Within LDA, Na at the Ca position (Na<sub>Ca</sub>) in C15 CaPd<sub>2</sub> (space group Fd-3m, no. 227) (25% Na) is found to have a density of states within about 0.4 eV of the Fermi level of 0.486 states/eV per atom.
Within LDA, In at the Ag position (In<sub>Ag</sub>) in Ag<sub>2</sub>Ti (space group P6/mmm, no. 191) (1 in 18) is found to have a density of states within about 0.4 eV of the Fermi level of 0.733 states/eV per atom.
Neutral antisite Rh on the Au sublattice (Rh<sub>Au</sub>) (next to 6 Rh and 8 Zn) in Au<sub>3</sub>Rh<sub>2</sub>Zn<sub>4</sub> (space group P-3m1, no. 164) (36-atom cell) was studied in r2SCAN, where its density of states within about 0.4 eV of the Fermi level equals 0.262 states/eV per atom.
Within HSE06, a (100) slab of NaAlI<sub>4</sub> (sodium aluminum iodide) (space group I-4, no. 82) (10.7 Å film) is found to have a surface energy of 0.0 J/m².
Sb substituting for Si (site 1 of 2) in SnSi3C2Ge2 (space group C2) (1 in 18) was studied in r2SCAN, where its lattice constant a equals 11.09 Å, its lattice constant b equals 5.109 Å, its lattice constant c equals 5.216 Å, its mean distance from the doped site to its 2 nearest neighbours equals 2.191 Å and its change in volume per atom equals 1.607 %.
CaGeZn(10-10) surface (space group P-62m, no. 189) (11.9 Å film) was studied in BEEF-vdW, where its density of states within about 0.2 eV of the Fermi level equals 0.258 states/eV per atom.
The neutral H interstitial (H<sub>i</sub>) in ordered Hf<sub>0.75</sub>Zr<sub>0.25</sub>S<sub>1.75</sub>Te<sub>0.25</sub> (space group Pm, no. 6) (24-atom cell, from the pure elements) was studied in rVV10, where its defect formation energy equals 0.8 eV.
Within r2SCAN, the neutral Cu interstitial (Cu<sub>i</sub>) in Au<sub>2</sub>Sb<sub>2</sub>Sn (space group R-3m, no. 166) (35-atom cell) is found to have a density of states within about 0.4 eV of the Fermi level of 0.451 states/eV per atom.